{"formula": "MnInSr3O6", "sg": "C2/c, #15", "xc": "PBE+U", "cell volume per atom [A^3/atom]": 14.4}
{"formula": "Cd2AsBr", "sg": "P3m1, #156", "xc": "r²SCAN+rVV10", "cell volume per atom [A^3/atom]": 30.6}